Simulation summary

When Ga3NP2 (space group Imm2, orthorhombic) is calculated with DFT-PBEsol, the average volume per atom is 16.8 A^3/atom. We ran DFT-PBEsol on RuCuZnSn (space group F-43m, cubic) and found that its average volume per atom is 14.7 A^3/atom. When Ba2ScO3 (space group Immm, orthorhombic) (-0.75% uniaxial strain along [001]) is calculated with DFT-HSE06, the average volume per atom is 18.3 A^3/atom. When CuAl3P2Se2 (space group P-4m2, tetragonal) (-1% biaxial strain in the (001) plane) is calculated with PET-OMat-S+D3(BJ) (machine-learned potential), the average volume per atom is 20.5 A^3/atom.